Simulation summary

[optB86b-vdW+U] BaHfSiO5 (space group #15) (remark: doubtful): hole mass (harmonic mean over directions) = 1.768 m_e
[DFT (r2SCAN)] LiScPtSn (space group #216): hole mass (harmonic mean over directions) = 0.319 m_e
[DFT (PBEsol)] BaCaLi2P2 (space group #164): hole mass (harmonic mean over directions) = 0.220 m_e, shear modulus (Hill average) = 35.58 GPa, Young's modulus (Hill average) = 85.65 GPa, elastic constant C11 = 102.9 GPa, elastic constant C12 = 21.50 GPa
[DFT (PBEsol)] Ca2CdO3 (space group #71): hole mass (harmonic mean over directions) = 1.467 m_e
[DFT (r2SCAN)] Ca2Mg2AsS2Cl (space group #44): hole mass (harmonic mean over directions) = 0.597 m_e
[DFT (r2SCAN)] GaB5P6 (space group #157): hole mass (harmonic mean over directions) = 0.321 m_e, highest zone-centre vibration of the computed cell = 799.3 cm⁻¹, energy of mixing from GaP and BP in the P63mc structure = 106.9 meV/atom
[r2SCAN+D4+SOC] CsRbCd2P2 (space group #99): hole mass (harmonic mean over directions) = 0.534 m_e
[DFT (PBEsol)] BaCa2Ta2O8 (space group #160) (remark: doubtful): hole mass (harmonic mean over directions) = 2.787 m_e
[r2SCAN+SOC] Sc2Se2Te (space group #71): hole mass (harmonic mean over directions) = 0.253 m_e
[MGGAC] MgHg2Zn2S5 (space group R3m): hole mass (harmonic mean over directions) = 0.522 m_e
[DFT (PBEsol)] LaYTe2F2 (space group #10): hole mass (harmonic mean over directions) = 0.377 m_e, shear modulus (Hill average) = 16.45 GPa, Young's modulus (Hill average) = 44.90 GPa, highest zone-centre vibration of the computed cell = 412.7 cm⁻¹, Poisson's ratio (Hill average) = 0.365, longitudinal speed of sound in a polycrystal = 3.703 km/s
[hybrid DFT (HSE06)] ordered Al0.5In1.5O3 (space group #146) (remark: doubtful): hole mass (harmonic mean over directions) = 1.550 m_e